First-principles data

Q: What does r²SCAN shifted to the HSE06 gap give for KLi2ScCl6 (R3, rhombohedral)?
A: The onset of direct absorption at 1 per μm is 5.67 eV, the calculated onset above band gap is 0.01 eV, the onset of direct absorption at 10 per μm is 5.69 eV, the direct absorption at 589 nm is 0.00 per μm and the efficiency of an ideal solar cell 0.5 μm thick by direct absorption is 0.0 %.

Task: estimate the r²SCAN shifted to the HSE06 gap+SOC result for RbHgIF2 (P21/m, monoclinic).
Answer: onset of direct absorption at 1 per μm 3.26 eV, calculated onset above band gap 0.22 eV, onset of direct absorption at 10 per μm 4.28 eV, direct absorption at 589 nm 0.00 per μm and efficiency of an ideal solar cell 0.5 μm thick by direct absorption 2.7 %

Task: estimate the r²SCAN+rVV10 shifted to the HSE06 gap result for C12H8S4 (P-1, triclinic).
Answer: onset of direct absorption at 1 per μm 3.27 eV, calculated onset above band gap 0.09 eV, onset of direct absorption at 10 per μm 4.22 eV, direct absorption at 589 nm 0.00 per μm and efficiency of an ideal solar cell 0.5 μm thick by direct absorption 2.3 %

Task: estimate the r²SCAN shifted to the HSE06 gap result for PdAu2F8 (P21/c, monoclinic).
Answer: onset of direct absorption at 1 per μm 3.39 eV, calculated onset above band gap 0.04 eV, onset of direct absorption at 10 per μm 3.58 eV, direct absorption at 589 nm 0.00 per μm and efficiency of an ideal solar cell 0.5 μm thick by direct absorption 1.7 %